Simulation summary

Within binary-encounter-Bethe (BEB) theory on Hartree-Fock orbitals with an ωB97M-V threshold, gaseous Bi(SiH3) (name: (silyl)bismuth) (remark: not checked against measurements) is found to have a 50 eV total electron ionisation (EI) cross-section of 10.5 Å², a 70 eV total electron ionisation (EI) cross-section of 10.1 Å², a 100 eV total electron ionisation (EI) cross-section of 9.00 Å², a 200 eV total electron ionisation (EI) cross-section of 6.34 Å², a 500 eV total electron ionisation (EI) cross-section of 3.40 Å² and a 1000 eV total electron ionisation (EI) cross-section of 1.98 Å².

Within binary-encounter-Bethe (BEB) theory on Hartree-Fock orbitals with an ωB97M-V threshold, gaseous In(NEtMe)2 (name: bis(ethylmethylamido)indium) (remark: not checked against measurements; its ionization threshold is unsure) is found to have a 50 eV total electron ionisation (EI) cross-section of 23.4 Å², a 70 eV total electron ionisation (EI) cross-section of 25.0 Å², a 100 eV total electron ionisation (EI) cross-section of 24.4 Å², a 200 eV total electron ionisation (EI) cross-section of 19.6 Å², a 500 eV total electron ionisation (EI) cross-section of 11.7 Å² and a 1000 eV total electron ionisation (EI) cross-section of 7.13 Å².

gaseous SiH2(SMe) (name: dihydrido(methanethiolato)silicon) was studied in binary-encounter-Bethe (BEB) theory on Hartree-Fock orbitals with an ωB97M-V threshold (remark: not checked against measurements), where its 50 eV total electron ionisation (EI) cross-section equals 10.7 Å², its 70 eV total electron ionisation (EI) cross-section equals 10.8 Å², its 100 eV total electron ionisation (EI) cross-section equals 10.1 Å², its 200 eV total electron ionisation (EI) cross-section equals 7.55 Å², its 500 eV total electron ionisation (EI) cross-section equals 4.23 Å² and its 1000 eV total electron ionisation (EI) cross-section equals 2.51 Å².

gaseous ZrCpMe (name: (cyclopentadienyl)(methyl)zirconium) was studied in binary-encounter-Bethe (BEB) theory on Hartree-Fock orbitals with an ωB97M-V threshold (remark: not checked against measurements; Hartree-Fock's electronic state may differ from DFT's), where its 50 eV total electron ionisation (EI) cross-section equals 19.1 Å², its 70 eV total electron ionisation (EI) cross-section equals 19.7 Å², its 100 eV total electron ionisation (EI) cross-section equals 18.8 Å², its 200 eV total electron ionisation (EI) cross-section equals 14.6 Å², its 500 eV total electron ionisation (EI) cross-section equals 8.44 Å² and its 1000 eV total electron ionisation (EI) cross-section equals 5.09 Å².

gaseous V(SiH3)3 (name: tris(silyl)vanadium) was studied in binary-encounter-Bethe (BEB) theory on Hartree-Fock orbitals with an ωB97M-V threshold (remark: not checked against measurements; Hartree-Fock's electronic state may differ from DFT's), where its 50 eV total electron ionisation (EI) cross-section equals 17.3 Å², its 70 eV total electron ionisation (EI) cross-section equals 17.4 Å², its 100 eV total electron ionisation (EI) cross-section equals 16.3 Å², its 200 eV total electron ionisation (EI) cross-section equals 12.3 Å², its 500 eV total electron ionisation (EI) cross-section equals 6.99 Å² and its 1000 eV total electron ionisation (EI) cross-section equals 4.18 Å².

Within binary-encounter-Bethe (BEB) theory on Hartree-Fock orbitals with an ωB97M-V threshold, gaseous Ga(NMe3) (name: (trimethylamine)gallium) (remark: not checked against measurements) is found to have a 50 eV total electron ionisation (EI) cross-section of 14.5 Å², a 70 eV total electron ionisation (EI) cross-section of 14.9 Å², a 100 eV total electron ionisation (EI) cross-section of 14.2 Å², a 200 eV total electron ionisation (EI) cross-section of 11.1 Å², a 500 eV total electron ionisation (EI) cross-section of 6.62 Å² and a 1000 eV total electron ionisation (EI) cross-section of 4.08 Å².

Within binary-encounter-Bethe (BEB) theory on Hartree-Fock orbitals with an ωB97M-V threshold, gaseous YMe (name: methylyttrium) (remark: not checked against measurements; Hartree-Fock's electronic state may differ from DFT's) is found to have a 50 eV total electron ionisation (EI) cross-section of 9.80 Å², a 70 eV total electron ionisation (EI) cross-section of 9.46 Å², a 100 eV total electron ionisation (EI) cross-section of 8.62 Å², a 200 eV total electron ionisation (EI) cross-section of 6.32 Å², a 500 eV total electron ionisation (EI) cross-section of 3.53 Å² and a 1000 eV total electron ionisation (EI) cross-section of 2.10 Å².

Within binary-encounter-Bethe (BEB) theory on Hartree-Fock orbitals with an ωB97M-V threshold, gaseous CaS (name: calcium monosulfide) (remark: not checked against measurements) is found to have a 50 eV total electron ionisation (EI) cross-section of 12.8 Å², a 70 eV total electron ionisation (EI) cross-section of 11.7 Å², a 100 eV total electron ionisation (EI) cross-section of 10.2 Å², a 200 eV total electron ionisation (EI) cross-section of 6.89 Å², a 500 eV total electron ionisation (EI) cross-section of 3.60 Å² and a 1000 eV total electron ionisation (EI) cross-section of 2.07 Å².

gaseous Al(NEtMe)3 (name: tris(ethylmethylamido)aluminium) was studied in binary-encounter-Bethe (BEB) theory on Hartree-Fock orbitals with an ωB97M-V threshold (remark: not checked against measurements), where its 50 eV total electron ionisation (EI) cross-section equals 32.0 Å², its 70 eV total electron ionisation (EI) cross-section equals 34.0 Å², its 100 eV total electron ionisation (EI) cross-section equals 33.2 Å², its 200 eV total electron ionisation (EI) cross-section equals 26.3 Å², its 500 eV total electron ionisation (EI) cross-section equals 15.4 Å² and its 1000 eV total electron ionisation (EI) cross-section equals 9.30 Å².

Within binary-encounter-Bethe (BEB) theory on Hartree-Fock orbitals with an ωB97M-V threshold, gaseous BMe2(AsH3) (name: (arsine)dimethylboron) (remark: not checked against measurements) is found to have a 50 eV total electron ionisation (EI) cross-section of 13.5 Å², a 70 eV total electron ionisation (EI) cross-section of 13.8 Å², a 100 eV total electron ionisation (EI) cross-section of 13.0 Å², a 200 eV total electron ionisation (EI) cross-section of 9.81 Å², a 500 eV total electron ionisation (EI) cross-section of 5.54 Å² and a 1000 eV total electron ionisation (EI) cross-section of 3.31 Å².

gaseous GaH(NH2) (name: amidohydridogallium) was studied in binary-encounter-Bethe (BEB) theory on Hartree-Fock orbitals with an ωB97M-V threshold (remark: not checked against measurements), where its 50 eV total electron ionisation (EI) cross-section equals 5.93 Å², its 70 eV total electron ionisation (EI) cross-section equals 6.19 Å², its 100 eV total electron ionisation (EI) cross-section equals 6.01 Å², its 200 eV total electron ionisation (EI) cross-section equals 4.88 Å², its 500 eV total electron ionisation (EI) cross-section equals 3.05 Å² and its 1000 eV total electron ionisation (EI) cross-section equals 1.93 Å².

Within binary-encounter-Bethe (BEB) theory on Hartree-Fock orbitals with an ωB97M-V threshold, gaseous GeMe3(NEtMe) (name: (ethylmethylamino)trimethylgermane) (remark: not checked against measurements) is found to have a 50 eV total electron ionisation (EI) cross-section of 21.4 Å², a 70 eV total electron ionisation (EI) cross-section of 22.6 Å², a 100 eV total electron ionisation (EI) cross-section of 21.9 Å², a 200 eV total electron ionisation (EI) cross-section of 17.2 Å², a 500 eV total electron ionisation (EI) cross-section of 9.99 Å² and a 1000 eV total electron ionisation (EI) cross-section of 6.02 Å².

Within binary-encounter-Bethe (BEB) theory on Hartree-Fock orbitals with an ωB97M-V threshold, gaseous CoH(chd) (name: (1,3-cyclohexadiene)hydridocobalt) (remark: not checked against measurements; Hartree-Fock's electronic state may differ from DFT's) is found to have a 50 eV total electron ionisation (EI) cross-section of 15.2 Å², a 70 eV total electron ionisation (EI) cross-section of 16.4 Å², a 100 eV total electron ionisation (EI) cross-section of 16.2 Å², a 200 eV total electron ionisation (EI) cross-section of 13.4 Å², a 500 eV total electron ionisation (EI) cross-section of 8.17 Å² and a 1000 eV total electron ionisation (EI) cross-section of 5.06 Å².

gaseous Mo(cod)(CO)4 (name: tetracarbonyl(1,5-cyclooctadiene)molybdenum) was studied in binary-encounter-Bethe (BEB) theory on Hartree-Fock orbitals with an ωB97M-V threshold (remark: not checked against measurements; Hartree-Fock's electronic state may differ from DFT's), where its 50 eV total electron ionisation (EI) cross-section equals 30.9 Å², its 70 eV total electron ionisation (EI) cross-section equals 33.5 Å², its 100 eV total electron ionisation (EI) cross-section equals 33.4 Å², its 200 eV total electron ionisation (EI) cross-section equals 27.3 Å², its 500 eV total electron ionisation (EI) cross-section equals 16.5 Å² and its 1000 eV total electron ionisation (EI) cross-section equals 10.1 Å².

gaseous ZnH(NEtMe) (name: (ethylmethylamido)hydridozinc) was studied in binary-encounter-Bethe (BEB) theory on Hartree-Fock orbitals with an ωB97M-V threshold (remark: not checked against measurements), where its 50 eV total electron ionisation (EI) cross-section equals 12.8 Å², its 70 eV total electron ionisation (EI) cross-section equals 13.6 Å², its 100 eV total electron ionisation (EI) cross-section equals 13.4 Å², its 200 eV total electron ionisation (EI) cross-section equals 11.0 Å², its 500 eV total electron ionisation (EI) cross-section equals 6.75 Å² and its 1000 eV total electron ionisation (EI) cross-section equals 4.21 Å².

Within binary-encounter-Bethe (BEB) theory on Hartree-Fock orbitals with an ωB97M-V threshold, gaseous SnMe3(NC4H8) (name: trimethyl(pyrrolidino)tin) (remark: not checked against measurements) is found to have a 50 eV total electron ionisation (EI) cross-section of 23.8 Å², a 70 eV total electron ionisation (EI) cross-section of 25.1 Å², a 100 eV total electron ionisation (EI) cross-section of 24.2 Å², a 200 eV total electron ionisation (EI) cross-section of 19.0 Å², a 500 eV total electron ionisation (EI) cross-section of 11.0 Å² and a 1000 eV total electron ionisation (EI) cross-section of 6.62 Å².

gaseous Fe(acac)2 (name: bis(acetylacetonato)iron) was studied in binary-encounter-Bethe (BEB) theory on Hartree-Fock orbitals with an ωB97M-V threshold (remark: not checked against measurements; Hartree-Fock's electronic state may differ from DFT's), where its 50 eV total electron ionisation (EI) cross-section equals 28.0 Å², its 70 eV total electron ionisation (EI) cross-section equals 30.5 Å², its 100 eV total electron ionisation (EI) cross-section equals 30.6 Å², its 200 eV total electron ionisation (EI) cross-section equals 25.5 Å², its 500 eV total electron ionisation (EI) cross-section equals 15.7 Å² and its 1000 eV total electron ionisation (EI) cross-section equals 9.68 Å².

Within binary-encounter-Bethe (BEB) theory on Hartree-Fock orbitals with an ωB97M-V threshold, gaseous HfCpMe2 (name: (cyclopentadienyl)dimethylhafnium) (remark: not checked against measurements; Hartree-Fock's electronic state may differ from DFT's) is found to have a 50 eV total electron ionisation (EI) cross-section of 21.0 Å², a 70 eV total electron ionisation (EI) cross-section of 21.9 Å², a 100 eV total electron ionisation (EI) cross-section of 21.0 Å², a 200 eV total electron ionisation (EI) cross-section of 16.4 Å², a 500 eV total electron ionisation (EI) cross-section of 9.53 Å² and a 1000 eV total electron ionisation (EI) cross-section of 5.75 Å².

Within binary-encounter-Bethe (BEB) theory on Hartree-Fock orbitals with an ωB97M-V threshold, gaseous Ta(NEtMe)2 (name: bis(ethylmethylamido)tantalum) (remark: not checked against measurements; Hartree-Fock's electronic state may differ from DFT's) is found to have a 50 eV total electron ionisation (EI) cross-section of 25.2 Å², a 70 eV total electron ionisation (EI) cross-section of 26.4 Å², a 100 eV total electron ionisation (EI) cross-section of 25.5 Å², a 200 eV total electron ionisation (EI) cross-section of 20.1 Å², a 500 eV total electron ionisation (EI) cross-section of 11.7 Å² and a 1000 eV total electron ionisation (EI) cross-section of 7.09 Å².

Within binary-encounter-Bethe (BEB) theory on Hartree-Fock orbitals with an ωB97M-V threshold, gaseous SnH2(thf) (name: dihydrido(tetrahydrofuran)tin) (remark: not checked against measurements) is found to have a 50 eV total electron ionisation (EI) cross-section of 15.7 Å², a 70 eV total electron ionisation (EI) cross-section of 16.3 Å², a 100 eV total electron ionisation (EI) cross-section of 15.6 Å², a 200 eV total electron ionisation (EI) cross-section of 12.1 Å², a 500 eV total electron ionisation (EI) cross-section of 7.00 Å² and a 1000 eV total electron ionisation (EI) cross-section of 4.22 Å².

Within binary-encounter-Bethe (BEB) theory on Hartree-Fock orbitals with an ωB97M-V threshold, gaseous Ru(dmae)2 (name: bis(2-dimethylaminoethoxo)ruthenium) (remark: not checked against measurements; Hartree-Fock's electronic state may differ from DFT's; a ground state's spin is unsure) is found to have a 50 eV total electron ionisation (EI) cross-section of 31.6 Å², a 70 eV total electron ionisation (EI) cross-section of 34.1 Å², a 100 eV total electron ionisation (EI) cross-section of 33.8 Å², a 200 eV total electron ionisation (EI) cross-section of 27.6 Å², a 500 eV total electron ionisation (EI) cross-section of 16.5 Å² and a 1000 eV total electron ionisation (EI) cross-section of 10.1 Å².

Within binary-encounter-Bethe (BEB) theory on Hartree-Fock orbitals with an ωB97M-V threshold, gaseous Sb(NH2) (name: amidoantimony) (remark: not checked against measurements; a ground state's spin is unsure) is found to have a 50 eV total electron ionisation (EI) cross-section of 7.50 Å², a 70 eV total electron ionisation (EI) cross-section of 7.46 Å², a 100 eV total electron ionisation (EI) cross-section of 6.92 Å², a 200 eV total electron ionisation (EI) cross-section of 5.15 Å², a 500 eV total electron ionisation (EI) cross-section of 2.88 Å² and a 1000 eV total electron ionisation (EI) cross-section of 1.71 Å².

Within binary-encounter-Bethe (BEB) theory on Hartree-Fock orbitals with an ωB97M-V threshold, gaseous ZrCl(OEt) (name: chloro(ethoxo)zirconium) (remark: not checked against measurements; its ionization threshold is unsure; Hartree-Fock's electronic state may differ from DFT's; a ground state's spin is unsure) is found to have a 50 eV total electron ionisation (EI) cross-section of 14.1 Å², a 70 eV total electron ionisation (EI) cross-section of 14.8 Å², a 100 eV total electron ionisation (EI) cross-section of 14.3 Å², a 200 eV total electron ionisation (EI) cross-section of 11.3 Å², a 500 eV total electron ionisation (EI) cross-section of 6.65 Å² and a 1000 eV total electron ionisation (EI) cross-section of 4.03 Å².

gaseous Fe(CO)3(NMe3) (name: tricarbonyl(trimethylamine)iron) was studied in binary-encounter-Bethe (BEB) theory on Hartree-Fock orbitals with an ωB97M-V threshold (remark: not checked against measurements; Hartree-Fock's electronic state may differ from DFT's), where its 50 eV total electron ionisation (EI) cross-section equals 17.9 Å², its 70 eV total electron ionisation (EI) cross-section equals 20.0 Å², its 100 eV total electron ionisation (EI) cross-section equals 20.4 Å², its 200 eV total electron ionisation (EI) cross-section equals 17.4 Å², its 500 eV total electron ionisation (EI) cross-section equals 10.9 Å² and its 1000 eV total electron ionisation (EI) cross-section equals 6.76 Å².